{"compound": "electron-induced cleavage of a free RuH(PF3)4 molecule into neutral RuH(PF3)3, the PF3⁺ fragment ion and 2 outgoing electrons", "method": "B2GP-PLYP-D3(BJ)//ωB97X-D3(BJ)", "remark": "not checked against measurements", "thermochemical threshold energy at 0 K [eV]": 13.27}
{"compound": "OH/NH-terminated β-Si3N4(0001) (6.0 OH/nm², 6.0 NH/nm²)", "system": "etch step (*N)2(*NH)SiF + H2O(g) → (*N)2SiF(OH)···*NH2 (H2O adding across the Si-N back bond (to *NH)), cell area 1.50 nm²", "method": "transition-state theory on HSE06-D3(BJ)//r2SCAN+rVV10", "remark": "r2SCAN+rVV10 missed its lab check on barriers; the surface is metastable, as it has a lower form", "log10 of the rate of crossing the barrier in s⁻¹ (from the gas at 1 Torr, per free site, 25 °C)": -20.9, "log10 of the rate of crossing the barrier in s⁻¹ (from the gas at 1 Torr, per free site, 250 °C)": -11.1, "log10 of the rate of crossing the barrier in s⁻¹ (from the gas at 1 Torr, per free site, 600 °C)": -5.8, "log10 of the rate constant of crossing the barrier in s⁻¹ (from the adsorbed state, 25 °C)": -18.5, "log10 of the rate constant of crossing the barrier in s⁻¹ (from the adsorbed state, 250 °C)": -5.4, "log10 of the rate constant of crossing the barrier in s⁻¹ (from the adsorbed state, 600 °C)": 1.6}
{"compound": "interstitial Mo in Si-rich a-SiN:H (13 at.% H)", "system": "charge state +1, EF at midgap, averaged over the lowest-energy site of each cell", "method": "PBEsol on r2SCAN geometries", "remark": "not checked against measurements; the glass is a bond-switching model; this method may prefer other sites", "solution energy (against bulk Mo) [eV]": 2.65, "solution energy (against a free Mo atom) [eV]": -4.47}
{"compound": "amorphous indium gallium zinc oxide with an atomic ratio of In:Ga:Zn = 1:1:2", "system": "O atom (bonded to 3 In; 2.88 Å from the defect) at interstitial H (charge -1; as H on metal; nearest metals Zn at 1.7 Å, In at 1.9 Å, Zn at 3.2 Å, Ga at 3.3 Å and Ga at 3.3 Å)", "method": "HSE06 on r2SCAN geometries", "remark": "such values missed their lab check; a learned potential made the glass; usually not the lowest form at this charge", "quadrupole coupling C_Q of ¹⁷O [MHz]": 6.41}
{"compound": "pristine Cu(111)", "system": "reaction Hf(OtBu)4 → C16H35HfO4* + H* (by C-H scission; Hf(OtBu)4 = tetrakis(tert-butoxo)hafnium), surface cell area 1.48 nm²", "method": "r2SCAN+rVV10", "remark": "not checked against measurements", "reaction energy (from the separated reactants to the adsorbed products, with the surface annealed) [eV]": -1.03}
{"compound": "gaseous GaMe2(nPr)⁺", "system": "doublet, cation of: dimethyl(propyl)gallium", "method": "ωB97X-D3(BJ)", "shortest Ga-C distance (center to ligand) [Å]": 1.926, "longest Ga-C distance (center to ligand) [Å]": 2.304, "smallest C-Ga-C angle [degrees]": 103, "largest C-Ga-C angle [degrees]": 154}
{"compound": "one P atom filling a single Co vacancy 3.8 Å beneath the Co/Si-terminated (110) facet of CoSi2", "method": "r2SCAN+rVV10 on rescaled rev-vdW-DF2 geometries", "remark": "the same calculation in rev-vdW-DF2 missed its lab check on pure metals", "substitution energy (P taken from gaseous PH3 minus 3/2 H2, Co returned to ferromagnetic solid Co) [eV]": 1.34}
{"compound": "amorphous indium-gallium oxide (1:1 In:Ga)", "system": "O atom (bonded to 1 In and 2 Ga; 2.96 Å from the defect) at an O vacancy (charge +2; the missing O was bonded to 2 In and 1 Ga; nearest metals In at 2.2 Å, In at 2.2 Å, Ga at 2.3 Å, Ga at 3.5 Å and Ga at 3.5 Å)", "method": "HSE06 on r2SCAN geometries", "remark": "such values missed their lab check; a learned potential made the glass", "quadrupole coupling C_Q of ¹⁷O [MHz]": 6.32}
{"compound": "N(CH3)2 adlayer on the Mo(111) surface", "system": "supercell area of 1.2 nm²", "method": "RPBE//rev-vdW-DF2", "mean formation energy per adsorbate (5.8 per nm², against CH4(g), NH3(g) and H2(g)) [eV]": 2.52}
{"compound": "amorphous SiO2 with 4.1 OH per nm²", "system": "C atom (in C4H10OSi; bonded to 2 H and 2 C) of the adsorbed product of the step O-H* + O-Si(nPr)(OMe)2* → (O)2Si(nPr)(OMe)* + MeOH (earlier: Si(nPr)(OMe)3 binds at O-H and loses OMe as MeOH), coverage 0.69 per nm²", "method": "r2SCAN on r2SCAN+rVV10 geometries", "remark": "one small patch, and a learned potential made the glass; the surface is metastable, as it has a lower form; the product may have lower forms", "Bader charge of C (ground state) [e]": 0.07, "Bader charge of C (with the core hole, counting its charge) [e]": -1.08, "adsorbate's gain of Bader electrons with the core hole (which overstates the charge transfer)": 0.07}
{"compound": "gaseous HO2⁻", "system": "singlet, anion of: hydroperoxyl radical", "method": "ωB97X-D3(BJ)", "harmonic wavenumber (mode 1 of 3 in ascending order) [cm-1]": 864, "harmonic wavenumber (mode 2 of 3 in ascending order) [cm-1]": 1183, "harmonic wavenumber (mode 3 of 3 in ascending order) [cm-1]": 3822}
{"compound": "wurtzite GaN with Y on 33.3% of the cation sites", "system": "(0001) film at +3% biaxial strain, one quasi-random Ga32Y16N48 cell, uniform polarization reversal through the layered hexagonal structure", "method": "DFT-PBEsol", "remark": "not checked against measurements", "switching barrier [meV per formula unit]": 199.1, "energy of the reversed state relative to the start, with the dopants left in place [meV per formula unit]": -0.2}
{"compound": "Hacac adsorbed on Si-terminated IrSi(011) (axes b < a < c)", "system": "Hacac: acetylacetone (enol)", "method": "rev-vdW-DF2", "remark": "this method missed its lab check on binding energies", "harmonic free energy of adsorption at 10 Pa (200 °C) [eV]": -0.23, "harmonic free energy of adsorption at 10 Pa (300 °C) [eV]": 0.07, "harmonic free energy of adsorption at 10 Pa (400 °C) [eV]": 0.37}
{"compound": "the reaction Ru(CH2CHCH2)2* + H* → Ru(CH2CHCH2)* + CH3CHCH2* on Ru(0001)", "method": "optB88-vdW//rev-vdW-DF2", "remark": "the same calculation in rev-vdW-DF2 missed its lab check; the barrier may be far too high, as the path may not begin at the reactant's lowest pose", "activation barrier from the separately adsorbed reactants [eV]": 1.42}
{"compound": "B on W's site in amorphous WN", "system": "mean over sites", "method": "DFT (r2SCAN)", "remark": "not checked against measurements; a learned potential made the glass; only 2 sites gave a value; sites were chosen for an easy hop of the host's atom", "barrier to hop into a neighbouring W vacancy [eV]": 1.06}
{"compound": "amorphous indium gallium zinc oxide with an atomic ratio of In:Ga:Zn = 3:1:2", "system": "H atom (of a hydroxyl; nearest O at 0.978 and 1.82 Å; its O has Zn at 2.00 Å (which has 4 O), In at 2.10 Å (5 O), Zn at 2.47 Å (4 O)) at interstitial H (charge -1; as a hydroxyl; nearest metals In at 2.4 Å, In at 2.5 Å, Ga at 2.6 Å, Zn at 2.7 Å and Zn at 2.8 Å)", "method": "HSE06 on r2SCAN geometries", "remark": "such values missed their lab check, which had only other elements; a learned potential made the glass; metals trap two of the electrons, and in HSE06 such forms are almost never as stable as charge +1", "quadrupole coupling C_Q of ²H [MHz]": 0.249, "field-gradient asymmetry η": 0.14}